First-principles data

Calculations on hexagonal TlCoCl3 (P63/mmc, no. 194) (up-down-up-down spin configuration) with WC yield a largest single-site spin moment (m_max) of 2.297 μ_B and an energy relative to the state initialized with parallel spins of 117.8 meV per Co atom.